Calculated properties

crystal	space group	case	method	1D u_rms(Li) at 298 K (r2SCAN) [Å]
LiSi3As3	C2/m, no. 12	element: Li	r2SCAN+rVV10, harmonic	0.183
lithium metaaluminate (LiAlO2)	P-4m2, no. 115	element: Li	r2SCAN, harmonic	0.094